Calculated properties

1. Al4CuAg2 in Imm2: r2SCAN+D4 average DOS within approximately ±0.4 eV of the Fermi level 0.317 states/eV per atom
2. Cu5Al4 in I4/mmm: optB88-vdW average DOS within approximately ±0.4 eV of the Fermi level 0.310 states/eV per atom
3. Al3AgBa in I4mm, neutral silver-on-aluminum antisite defect (5-fold site), 25-atom cell: r2SCAN+SOC average DOS within approximately ±0.4 eV of the Fermi level 0.399 states/eV per atom
4. PtPdLa2Si2 in Pc: DFT (r2SCAN) average DOS within approximately ±0.4 eV of the Fermi level 0.599 states/eV per atom, enthalpy of mixing ΔH_mix from the I41md end members LaPdSi and LaPtSi -2.657 meV atom⁻¹
5. FeRuSrGe2 in I-4m2, gallium incorporated on the germanium sublattice, 25% Ga: DFT (r2SCAN) average DOS within approximately ±0.4 eV of the Fermi level 0.485 states/eV per atom, spin polarization around the Fermi energy -18.95 %, cell spin magnetic moment 4.524 Bohr magnetons, maximum local spin moment 2.531 Bohr magnetons
6. PdPt2Y in P4/mmm, nickel incorporated on the platinum sublattice, 1 in 16: r2SCAN+rVV10 average DOS within approximately ±0.4 eV of the Fermi level 0.672 states/eV per atom
7. ZnPtIrMg in F-43m, silver incorporated on the platinum sublattice, 1 in 8: DFT (r2SCAN) average DOS within approximately ±0.4 eV of the Fermi level 0.266 states/eV per atom
8. Al3TaLaSr3O12 in Amm2, gallium incorporated on the aluminum sublattice (site 2 of 2), 1 in 6: hybrid DFT (HSE06) average DOS within approximately ±0.4 eV of the Fermi level 0.318 states/eV per atom
9. Pd9CuBi2 in P4/mmm, neutral Cu-on-Bi antisite, 24-atom cell: N12 average DOS within approximately ±0.4 eV of the Fermi level 0.830 states/eV per atom
10. Ga6Hf10C in P-31m, neutral hafnium monovacancy (site 3 of 3), 34-atom cell: hybrid DFT (HSE06) average DOS within approximately ±0.4 eV of the Fermi level 0.500 states/eV per atom
11. Co3Fe3Mn in Fmm2: DFT-PBEsol average DOS within approximately ±0.4 eV of the Fermi level 1.192 states/eV per atom, spin polarization around the Fermi energy -20.49 %, polycrystalline shear modulus in the Voigt-Reuss-Hill approximation 93.73 GPa, VRH Young's modulus 245.4 GPa, maximum local spin moment 2.551 Bohr magnetons, Poisson's ratio (Voigt–Reuss–Hill average) 0.309
12. Mo4WNb2Ta in P2/m: hybrid DFT (HSE06) average DOS within approximately ±0.4 eV of the Fermi level 0.474 states/eV per atom, enthalpy of mixing ΔH_mix from the P2/m end members TaNb3Mo4 and TaW3Mo4 -7.169 meV atom⁻¹
13. MoCu3Te4 in P-43m, Se substituting for Te, 1 in 16: SG4 average DOS within approximately ±0.4 eV of the Fermi level 0.638 states/eV per atom
14. CuSrO2 in Cmmm: hybrid DFT (HSE06) average DOS within approximately ±0.4 eV of the Fermi level 0.146 states/eV per atom
15. SnAg7 in Fm-3m, lead incorporated on the tin sublattice, 1 in 4: DFT-PBEsol (remark: doubtful) average DOS within approximately ±0.4 eV of the Fermi level 0.298 states/eV per atom
16. BaRuRhP2 in I-4m2: DFT-PBEsol average DOS within approximately ±0.4 eV of the Fermi level 0.401 states/eV per atom